First-principles data

Task: estimate the TASK result for Co6PtGe4 [P3m1].
Answer: DOS near EF (about ±0.4 eV) 0.806 states/eV per atom, spin polarization ratio near the Fermi energy -55.56 % and largest local spin magnetic moment μ_spin 1.994 μB

Task: estimate the r²SCAN result for W2Mo2CrC5 [Cm].
Answer: DOS near EF (about ±0.4 eV) 0.221 states/eV per atom and total energy with respect to the Amm2 configuration with 25% unlike-atom pairs -6.384 meV per atom

Task: estimate the BEEF-vdW result for LaFeSe3 [Pnma] (without spin polarization).
Answer: DOS near EF (about ±0.4 eV) 1.173 states/eV per atom

Task: estimate the r2SCAN+D3(BJ)-ATM result for NbWZr2S8 [P3m1] (at 0.5 GPa).
Answer: DOS near EF (about ±0.4 eV) 0.323 states/eV per atom